We ran vdW-DF3-opt1 on Ge₂Si₂C (010) [Cm, no. 8] (7.2 Å film) and found that its theoretical band gap is 0.15 eV.

We ran MS1 on La₂Y₄Sn₃O₂ (101) [I4/mmm, no. 139] (9.1 Å film) (remark: doubtful: the gap is so narrow that the bands may be crossed or inverted) and found that its theoretical band gap is 0.03 eV.